| Formula | System | Theory | Remark | Forward barrier height [eV] | Ea,rev [eV] | EFS − EIS [eV] |
|---|---|---|---|---|---|---|
| an O vacancy near the interface of SiO2 on Si(001) | 0.0 Å into the Si from interface 1, total charge 0, reaction: Si-Si + H2O → Si-OH + H-Si | HISS | one path at one site in one model; the bonds that change differ from those named; may include a change elsewhere in the stack; not checked against measurements | 2.23 | 2.48 | -0.26 |